DFT results

trigonal W3MoS3Se5 (P3m1), -2% uniaxial strain parallel to [11-20] by PBE+D3(BJ) -> volume 18.6 Å³/atom
fcc Cu, pressurized to 12 GPa by DFT-PBE -> density of states within about 0.2 eV of the Fermi level 0.286 states/eV per atom, mean Fermi velocity 11.10 10⁵ m/s, Drude plasma energy (mean over directions) 9.359 eV, resistivity times mean free path, ρλ (mean over directions) 6.269 10⁻¹⁶ Ω m²; vs experiment: Cu (Fm-3m) at ambient pressure: plasma energy 8.7 eV (Drude fit with constant interband permittivity)
rhombohedral Li8VO6 (R-3) by TPSS -> largest spin moment on one atom 0.951 μB
tetragonal NiAg2Al3 (P4/mmm) by DFT-PBEsol -> volume 14.6 Å³/atom
monoclinic ScLuTa2O8 (P2) by MACE-MPA-0 (machine-learned potential) (remark: without LO-TO splitting) -> highest zone-center phonon frequency 796 cm-1
hexagonal ZrW3C2 (P63/mmc) by BLYP -> density of states within about 0.4 eV of the Fermi level 0.708 states/eV per atom
monoclinic NbOI2 (C2), -3% strain along [001], no Poisson relaxation by PBE+D3(BJ) -> mean distance to the nearest neighbour 2.334 Å, shortest distance from Nb to its first shell of neighbours 1.853 Å, longest distance from Nb to its first shell of neighbours 2.040 Å
tetragonal CuAgIn5Sn (P4mm), pressurized to 1 GPa by DFT (LDA) (remark: doubtful) -> density of states within about 0.2 eV of the Fermi level 0.354 states/eV per atom